DFT results

- amorphous-phase InGaZnO4, In atom (with a share of the trapped electrons; neighbours O at 2.15, 2.17, 2.27 and 2.35 Å; nearest metal Zn at 2.69 Å; 3.96 Å from the defect) at interstitial H (charge -1; as a hydroxyl; nearest metals Ga at 2.3 Å, Ga at 2.4 Å, Ga at 2.7 Å, Zn at 2.7 Å and Zn at 2.7 Å): r²SCAN (remark: not checked against measurements; a learned potential made the glass; the structure isn't a minimum in HSE06; it may ionize in a larger cell; metals trap two of the electrons, and in HSE06 such forms are almost never as stable as charge +1; includes a lasting rearrangement of the glass; without the cell's charged background, about 0.2 eV higher per unit of positive charge; with the core hole its sign may differ) initial-state In 1s binding-energy shift (relative to its element's mean in the defect-free film) 0.31 eV, initial-state In 1s binding-energy shift (relative to the same atom without the defect) -0.04 eV